formula & space group & case & functional & Co–Co distance for the most elongated Co–Co neighbor pair under 0% shear strain [angstrom] & Co–Co distance for the most elongated Co–Co neighbor pair under 1.4% shear strain [angstrom] & Co–Co distance for the most elongated Co–Co neighbor pair under 3.5% shear strain [angstrom] & Co–Co distance for the most elongated Co–Co neighbor pair under 7% shear strain [angstrom] & Co–Co distance for the most elongated Co–Co neighbor pair under 10.5% shear strain [angstrom] & Co–Co distance for the most elongated Co–Co neighbor pair under 14% shear strain [angstrom] \\
\hline
CoSi & P2$_{1}$3 & B20 structure, shear strain on (001) in the [010] direction, with all other stresses relaxed & DFT (r2SCAN) & 2.695 & 2.714 & 2.746 & 2.805 & 2.875 & 2.960 \\